With scalar-relativistic r²SCAN, we obtain for the Al + Ti system (two neutral atoms in free space) (lowest electronic state found) an E_HOMO at R = 0.45 Å of -3.05 eV, an E_HOMO at R = 0.5 Å of -3.41 eV, an E_HOMO at R = 0.6 Å of -3.78 eV, an E_HOMO at R = 0.7 Å of -3.84 eV, an E_HOMO at R = 0.8 Å of -4.03 eV and an E_HOMO at R = 0.9 Å of -3.48 eV.
Calculations on the Sc + Ba system (two neutral atoms in free space) (lowest electronic state found) with scalar-relativistic r²SCAN yield an E_HOMO at R = 0.6 Å of -3.38 eV, an E_HOMO at R = 0.7 Å of -2.40 eV, an E_HOMO at R = 0.8 Å of -3.28 eV, an E_HOMO at R = 0.9 Å of -3.31 eV, an E_HOMO at R = 1 Å of -3.31 eV and an E_HOMO at R = 1.1 Å of -3.25 eV.
With scalar-relativistic r²SCAN, we obtain for the Mn + I system (two neutral atoms in free space) (lowest electronic state found) an E_HOMO at R = 1.3 Å of -4.72 eV, an E_HOMO at R = 1.4 Å of -5.15 eV, an E_HOMO at R = 1.5 Å of -4.85 eV, an E_HOMO at R = 1.6 Å of -4.58 eV, an E_HOMO at R = 1.8 Å of -4.22 eV and an E_HOMO at R = 2 Å of -4.14 eV.
Calculations on the P + La system (two neutral atoms in free space) (lowest electronic state found) with scalar-relativistic r²SCAN yield an E_HOMO at R = 1.2 Å of -2.14 eV, an E_HOMO at R = 1.3 Å of -2.78 eV, an E_HOMO at R = 1.4 Å of -2.66 eV, an E_HOMO at R = 1.5 Å of -2.86 eV, an E_HOMO at R = 1.6 Å of -2.81 eV and an E_HOMO at R = 1.8 Å of -2.82 eV.
With scalar-relativistic r²SCAN, we obtain for the Cu + Ag system (two neutral atoms in free space) (lowest electronic state found) an E_HOMO at R = 0.7 Å of -5.10 eV, an E_HOMO at R = 0.8 Å of -5.02 eV, an E_HOMO at R = 0.9 Å of -4.79 eV, an E_HOMO at R = 1 Å of -4.51 eV, an E_HOMO at R = 1.1 Å of -4.39 eV and an E_HOMO at R = 1.2 Å of -4.16 eV.
Calculations on the Kr + Hg system (two neutral atoms in free space) (lowest electronic state found) with scalar-relativistic r²SCAN yield an E_HOMO at R = 0.35 Å of -4.03 eV, an E_HOMO at R = 0.4 Å of -3.25 eV, an E_HOMO at R = 0.45 Å of -2.75 eV, an E_HOMO at R = 0.5 Å of -2.50 eV, an E_HOMO at R = 0.6 Å of -2.67 eV and an E_HOMO at R = 0.7 Å of -2.13 eV.
With scalar-relativistic r²SCAN, we obtain for the Br + Sr system (two neutral atoms in free space) (lowest electronic state found) an E_HOMO at R = 1.3 Å of -2.59 eV, an E_HOMO at R = 1.4 Å of -3.33 eV, an E_HOMO at R = 1.5 Å of -3.08 eV, an E_HOMO at R = 1.6 Å of -3.17 eV, an E_HOMO at R = 1.8 Å of -3.01 eV and an E_HOMO at R = 2 Å of -3.08 eV.
Calculations on the C + Ca system (two neutral atoms in free space) (lowest electronic state found) with scalar-relativistic r²SCAN yield an E_HOMO at R = 1.4 Å of -3.66 eV, an E_HOMO at R = 1.5 Å of -3.38 eV, an E_HOMO at R = 1.6 Å of -3.16 eV, an E_HOMO at R = 1.8 Å of -2.73 eV and an E_HOMO at R = 2 Å of -3.45 eV.
With scalar-relativistic r²SCAN, we obtain for an isolated neutral Na–Na atom pair (lowest electronic state found) an E_HOMO at R = 2.4 Å of -3.35 eV and an E_HOMO at R = 2.6 Å of -3.28 eV.
Calculations on an isolated pair of neutral Cl and Ca atoms (lowest electronic state found) with scalar-relativistic r²SCAN yield an E_HOMO at R = 0.45 Å of -1.70 eV, an E_HOMO at R = 0.5 Å of -2.15 eV, an E_HOMO at R = 0.6 Å of -4.09 eV, an E_HOMO at R = 0.7 Å of -5.27 eV, an E_HOMO at R = 0.8 Å of -3.62 eV and an E_HOMO at R = 0.9 Å of -3.18 eV.
With scalar-relativistic r²SCAN, we obtain for the Si + V system (two neutral atoms in free space) (lowest electronic state found) an E_HOMO at R = 1.6 Å of -4.33 eV, an E_HOMO at R = 1.8 Å of -4.58 eV and an E_HOMO at R = 2 Å of -4.55 eV.
Calculations on the Se + Mo system (two neutral atoms in free space) (lowest electronic state found) with scalar-relativistic r²SCAN yield an E_HOMO at R = 0.3 Å of -3.81 eV, an E_HOMO at R = 0.35 Å of -5.68 eV, an E_HOMO at R = 0.4 Å of -5.60 eV, an E_HOMO at R = 0.45 Å of -4.75 eV, an E_HOMO at R = 0.5 Å of -3.93 eV and an E_HOMO at R = 0.6 Å of -3.88 eV.
With scalar-relativistic r²SCAN, we obtain for the K + Sr system (two neutral atoms in free space) (lowest electronic state found) an E_HOMO at R = 3.25 Å of -2.49 eV, an E_HOMO at R = 3.5 Å of -2.48 eV, an E_HOMO at R = 3.75 Å of -2.49 eV and an E_HOMO at R = 4 Å of -2.52 eV.
Calculations on the Be + Pt system (two neutral atoms in free space) (lowest electronic state found) with scalar-relativistic r²SCAN yield an E_HOMO at R = 1 Å of -4.24 eV, an E_HOMO at R = 1.1 Å of -5.24 eV, an E_HOMO at R = 1.2 Å of -6.08 eV, an E_HOMO at R = 1.3 Å of -5.97 eV, an E_HOMO at R = 1.4 Å of -5.69 eV and an E_HOMO at R = 1.5 Å of -5.46 eV.
Calculations on an isolated pair of neutral Os and Bi atoms (lowest electronic state found) with scalar-relativistic r²SCAN yield an E_HOMO at R = 0.45 Å of -3.84 eV, an E_HOMO at R = 0.5 Å of -4.05 eV, an E_HOMO at R = 0.6 Å of -1.22 eV, an E_HOMO at R = 0.7 Å of -2.17 eV, an E_HOMO at R = 0.8 Å of -2.70 eV and an E_HOMO at R = 0.9 Å of -3.51 eV.
With scalar-relativistic r²SCAN, we obtain for the Cl + Cu system (two neutral atoms in free space) (lowest electronic state found) an E_HOMO at R = 0.2 Å of -4.04 eV, an E_HOMO at R = 0.25 Å of -4.07 eV, an E_HOMO at R = 0.3 Å of -3.80 eV, an E_HOMO at R = 0.35 Å of -3.33 eV, an E_HOMO at R = 0.4 Å of -3.10 eV and an E_HOMO at R = 0.45 Å of -2.92 eV.